[r2SCAN with semicore states] amorphous mixed oxide of indium, gallium and zinc in the atomic proportions 3:2:1, O atom (bonded to 2 In, 1 Ga and 1 Zn at 2.01 to 2.15 Å), defect-free, quenched sample 1 (remark: such values missed their lab check; a learned potential made the glass): ¹⁷O quadrupole coupling C_Q (eQV_zz/h) = 1.84 MHz
[HSE06 ΔSCF on r2SCAN geometries] amorphous InGaZnO4 of low density (4.75 g/cm³), hydroxyl's O at interstitial H (charge -1; with two electrons trapped on metals) (remark: a learned potential made the glass; without the cell's charged background, about 0.2 eV higher per unit of positive charge; some sites may ionize in a larger cell; some sites include a lasting rearrangement of the glass; most sites are probably less stable than at charge +1): mean core-level binding-energy shift ΔE_B of O 1s (6 sites bonded to 1 In and 1 Zn, zero at the O average of the defect-free film) = 0.53 eV, mean core-level binding-energy shift ΔE_B of O 1s (3 sites bonded to 1 In and 2 Zn, zero at the O average of the defect-free film) = 1.62 eV
[DFT (r2SCAN)] C on O's site with added F near the interface of amorphous SiO2 on amorphous InGaZnO4 (model 2), 6.6 Å into the amorphous InGaZnO4 from interface 1 (remark: one site in one model; includes a wider rearrangement of the stack; an unsure charge correction; not checked against measurements): passivation reaction energy referenced to F2 molecules, with the Fermi level at mid-gap of amorphous InGaZnO4 (negative = exothermic) = -2.45 eV, E_reaction (passivation by HF, −1/2 H2) at E_F = E_midgap of a-InGaZnO4, negative for exothermic = 0.37 eV
[hybrid DFT (HSE06)] wurtzite AlN with Y on 50% of the cation sites, stress-free, one quasi-random Al24Y24N48 cell, single domain (remark: not checked against measurements): stress-form piezoelectric constant (e33) = 2.67 C/m², stress-form piezoelectric constant (e31) = -0.78 C/m², stress-form piezoelectric constant (e15) = -0.25 C/m², e31,f piezoelectric coefficient of a substrate-clamped film = -2.56 C/m²
[transition-state theory on optB88-vdW//r2SCAN+rVV10] a-Al2O3 with a surface OH coverage of 7.2 per nm², reaction [C4H12NSi]* + Mo(cht)(CO)3 → [C4H12NSi]Mo(cht)(CO)2* + CO (Mo(cht)(CO)3 = tricarbonyl(cycloheptatriene)molybdenum) at a full inhibitor layer of bis(dimethylamino)dimethylsilane (bound by SiMe2(NMe2)2 + H* → SiC4H12N* + C2H7N; 1.8 per nm²), less one molecule per cell,, 1.11 nm² cell, gas at 10 Pa (remark: not checked against measurements; from a constrained structure, not a true saddle; one patch of a glass that a learned potential made; the constraint may raise the top; the slab has a lower form; with estimated vibrations): log10 of the site-normalised net rate (s⁻¹) at 150 °C, parallel reactions not considered = -10.0, log10 of the site-normalised net rate (s⁻¹) at 250 °C, parallel reactions not considered = -8.4, log10 of the site-normalised net rate (s⁻¹) at 350 °C, parallel reactions not considered = -7.4
[B2GP-PLYP-D3(BJ)//ωB97X-D3(BJ)] gas-phase dissociative ionization e⁻ + SiH2(SMe2) → SiH2⁺ + Me2S + 2 e⁻ (remark: not checked against measurements): thermochemical threshold at 0 K = 10.05 eV
[rev-vdW-DF2] bare Ta(110) surface, ordered monolayer of the thiol C6H6S (R-SH → RS* + ½ H2, R = phenyl), 4.35 molecules per nm², 2 per cell: average number of bonds to the surface = 4 per molecule, average length of the bonds between the molecule's sulfur and surface tantalum = 2.63 Å
[DFT (r2SCAN)] wurtzite gallium nitride (P63mc), vacancy on the N sublattice (V(N)), in its lowest form at each charge (remark: not checked against measurements): defect relaxation volume in charge state +3 at E_F = E_VBM = 12.6 Å³, defect relaxation volume in charge state +3 at E_F = E_CBM = 29.7 Å³, strain derivative of the defect formation energy, dE_f/dε, for biaxial tension in the (001) plane, q = +3, E_F at the VBM = -342 meV/%, formation energy strain slope, uniaxial tension ∥ [100], q = +3, E_F − E_VBM = 0 = -116 meV/%
[ωB97M-V//ωB97X-D3(BJ)] gaseous ZnH(SMe), name: hydrido(methanethiolato)zinc: positive-ion energy change on relaxing from the neutral's geometry = -0.13 eV
[DFT (PBEsol)] (0001) surface of AlN with three quarters of the outermost aluminum atoms bonded to OH and the remainder to H2O, band of the O-H stretch of weakly hydrogen-bonded OH bonded to Al (the higher in wavenumber of 2 such; one mode per cell), 1.0 nm² cell (remark: the slab has an unscreened polarization field): average length of the stretching bonds = 0.973 Å
[PBE0-D3(BJ)//ωB97X-D3(BJ)] gas-phase dissociation InCl3(NHMe2) → InCl2(NHMe2) + Cl (remark: not checked against measurements): BDE at 0 K = 3.99 eV
[scalar-relativistic r2SCAN] pair of neutral Mn and Rh atoms in vacuum, lowest electronic state found, head-on collision, by centre-of-mass energy (remark: not checked against measurements): minimum internuclear distance at a collision energy of 1 eV = 1.663 Å, minimum internuclear distance at a collision energy of 3 eV = 1.584 Å, minimum internuclear distance at a collision energy of 10 eV = 1.432 Å, minimum internuclear distance at a collision energy of 30 eV = 1.239 Å, minimum internuclear distance at a collision energy of 100 eV = 1.012 Å, minimum internuclear distance at a collision energy of 300 eV = 0.802 Å
[B2GP-PLYP-D3(BJ)//ωB97X-D3(BJ)] gaseous TaO(OMe), name: methoxooxotantalum: E_el(S = 1) − E_el(S = 0) = 0.37 eV
[CCSD(T)//ωB97X-D3(BJ)] the gas-phase ion-pair formation e⁻ + InFI2 → InI2⁺ + F⁻ + e⁻ (remark: not checked against measurements): thermochemical threshold at 0 K = 8.53 eV
[transition-state theory on r2SCAN+rVV10] organosilicate glass (SiCOH) with two methyl groups to three Si (modelled as Si27C18O45H54), reaction Si-O + HCl → Si-Cl + H-O of one molecule with one Si-O bond, at one 1.62 Å bond picked as typical, with the attacked Si bonded to 4 O, and the leaving O to 2 Si at an angle of 145° to the bond (remark: not checked against measurements; the glass is a bond-switching model; rough, as the saddle's unstable mode wasn't resolved; no tunnelling or back reaction): lg A at 900 °C (prefactor A in s⁻¹, incl. ZPVE contribution) = 11.2
[hybrid DFT (HSE06)] La–Sc co-doped polar o-phase Hf0.5Zr0.5O2 (Pca2_1) with La on 3.12% and Sc on 3.12% of cation sites, compensated by vacancies on 1.56% of O sites, stress-free, one quasi-random Hf15Zr15LaScO63 cell, single domain, axis 1 the long one and 3 along the polarization as counted from fluorite (remark: not checked against measurements): stress-form piezoelectric constant (e33) = -1.32 C/m², stress-form piezoelectric constant (e31) = -1.76 C/m², stress-form piezoelectric constant (e32) = -1.66 C/m², stress-form piezoelectric constant (e15) = -0.31 C/m², stress-form piezoelectric constant (e24) = 0.51 C/m²
[PBEsol on HSE06 geometries] 4H-silicon carbide (P63mc), vacancy on the Si sublattice next to a vacancy on the C sublattice (V(Si)–V(C)), 4H polytype, charge +1, spin 3/2, on the hexagonal site of C and the hexagonal site of Si, about C3v symmetry, nucleus: Si with 4 C at 1.88 to 1.89 Å, 3.58 Å from the atom with the most spin, mean of 3 alike (remark: a state with opposed spins is lower; not HSE06's ground state; not a gapped ground state in this method): spin-up minus spin-down electron count in the atom's Voronoi cell = 0.001 electrons
[rev-vdW-DF2] W((CH3)3CN)(N(CH3)2) adsorbed on Si-terminated tetragonal WSi2(112): Bader charge on the adsorbate (net) = -0.26 e, work function change upon adsorption at one adsorbate per 1.24 nm² = -0.90 eV, highest harmonic vibrational frequency of the adsorbate = 3023 cm^-1
[r2SCAN+rVV10] free-standing HfO2 slab (parent phase: antipolar orthorhombic Pbca, orientation: (010), cation layers: 2), indexed on a 10.0 × 5.2 × 5.0 Å cell, bare (remark: not checked against measurements; the film left that phase as it relaxed, and what it became depends on the search): effective coordination number in cation layer 1 from the surface, averaged over both faces = 5.3
[DFT (PBEsol)] Al3Zr in amorphous form, melt-quenched (remark: a learned potential made the glass): mass per unit volume = 4.01 g cm⁻³, volume change from the I4/mmm crystal with as many atoms (uncertain by 0.5 points or more) = 4.4 %
[RPBE//rev-vdW-DF2] cyclo[C(CH3)CH2CH2CH2CH2] adsorbed on Rh(211) (remark: the same calculation in rev-vdW-DF2 missed its lab check): formation energy relative to CH4(g) and H2(g) = 5.63 eV
[ωB97M-V//ωB97X-D3(BJ)] product complex of the vapor-phase ligand redistribution Al(CH3)3 + AlH3 → AlH(CH3)2 + AlH2(CH3), singlet (remark: not checked against measurements): enthalpy at 298 K with respect to the infinitely separated reactants = -140.3 kJ/mol
[hybrid DFT (HSE06)] β-gallium oxide (C2/m), H interstitial next to Ga-site Mg (H(i)–Mg(Ga)), charge +1, spin 1/2, on the Ga site with 6 O at a mean 2.00 Å, about C1 symmetry, nucleus: O with 3 Ga at 1.84 to 1.97 Å, 3.04 Å from the atom with the most spin: ¹⁷O principal hyperfine coupling constant (smallest in magnitude) = 0.05 MHz, ¹⁷O HFC principal value A_ii (second largest in magnitude) = 0.16 MHz, largest-magnitude principal value of the ¹⁷O hyperfine tensor = -12.1 MHz, core correction A_1c to the ¹⁷O Fermi-contact hyperfine coupling = 3.20 MHz
[HSE06 (partly with r2SCAN force constants) + T-matrix and Boltzmann transport] cubic boron arsenide (F-43m), B-site Al (Al(B)), neutral, 1e20 defects/cm³ (remark: the same calculation in r2SCAN missed its lab check): suppression of the phonon thermal conductivity at 300 K = 88 %, 1/κ_defective − 1/κ_pristine at 300 K = 4.4 m K/kW
[ωB97M-V//ωB97X-D3(BJ)] gaseous TiCl3(NH2), name: amidotrichlorotitanium: positive-ion energy change on relaxing from the neutral's geometry = -0.65 eV, energy of the relaxed anion relative to the anion at the neutral geometry = -0.54 eV
[binary-encounter-Bethe (BEB) theory on Hartree-Fock orbitals with an ωB97M-V threshold] gaseous Mo(CO)4(NMe3), name: tetracarbonyl(trimethylamine)molybdenum (remark: not checked against measurements; Hartree-Fock's electronic state may differ from DFT's): total EI cross section (8 eV) = 0.337 Å², total EI cross section (10 eV) = 1.55 Å², total EI cross section (12 eV) = 2.67 Å², total EI cross section (15 eV) = 4.21 Å², total EI cross section (20 eV) = 8.44 Å², total EI cross section (30 eV) = 16.5 Å²
[LAK on r2SCAN geometries] amorphous mixed oxide of indium, gallium and zinc in the atomic proportions 1:3:2, Ga atom (bonded to 4 O; 3.37 Å from the defect) at interstitial H (charge -1; as a hydroxyl; nearest metals Ga at 2.4 Å, Zn at 2.7 Å, Ga at 2.9 Å, In at 3.1 Å and In at 3.2 Å) (remark: such values missed their lab check; a learned potential made the glass; metals trap two of the electrons, and in HSE06 such forms are almost never as stable as charge +1; includes a lasting rearrangement of the glass): C_Q(⁷¹Ga) = 12.1 MHz
[DFT (r2SCAN)] 1T-Ta2CS2 (P-3m1), r2SCAN structure (remark: without dispersion, so weakly bound layers or chains may lie too far apart): average carrier speed at the Fermi level = 6.66 ×10⁵ m/s
[LAK + Landauer transport] interstitially N-doped Σ5 (310)[001] symmetric tilt GB in CsCl-type RuAl, 1.18 solute atoms per nm² (remark: the same calculation in r2SCAN missed its lab check on pure metals' clean boundaries): increase in resistance-area product over the clean boundary = 0.3 fΩ m², resistance–area product (RA) = 2.86 fΩ m², mean probability of electron backscattering at the interface = 78.8 %, Landauer conductance per unit cross-sectional area = 0.2756 ×10¹⁵ S/m²
[scalar-relativistic r2SCAN] pair of neutral Ti and Rb atoms in vacuum, lowest electronic state found: energy difference ΔE between the second-lowest and lowest electronic configurations found at a separation of 0.25 Å = 0.17 eV, energy difference ΔE between the second-lowest and lowest electronic configurations found at a separation of 0.3 Å = 0.48 eV, energy difference ΔE between the second-lowest and lowest electronic configurations found at a separation of 0.35 Å = 0.17 eV, energy difference ΔE between the second-lowest and lowest electronic configurations found at a separation of 0.4 Å = 0.25 eV, energy difference ΔE between the second-lowest and lowest electronic configurations found at a separation of 0.45 Å = 0.41 eV, energy difference ΔE between the second-lowest and lowest electronic configurations found at a separation of 0.5 Å = 0.58 eV
[optB88-vdW//rev-vdW-DF2] Ru–CH3C(CH)C(CH2)CH3 bond cleavage in Ru(CH3C(CH)C(CH2)CH3)(CO)3*, yielding Ru(CO)3* and CH3C(CH)C(CH2)CH3*, on Ru(10-15) (remark: this method puts whole depositions too far uphill): surface reaction energy ΔE, each adsorbate in its own cell = 0.01 eV
[DFT (r2SCAN)] bixbyite indium oxide (Ia-3), In-site Si next to O-site N (Si(In)–N(O)), charge +3, C1 symmetry, local vibrational mode: the 2nd highest of 6, shared by the defect's N and Si: fraction of the mode's kinetic energy localized on the defect's N atom = 0.47, fraction of the mode's kinetic energy localized on the defect's Si atom = 0.42, fraction of the mode's kinetic energy on one O atom 1.37 Å from the defect N atom = 0.04, fraction of the mode's kinetic energy on one O atom 1.73 Å from the defect Si atom = 0.03, angle between ⟨100⟩ and the displacement of the defect N atom = 24 deg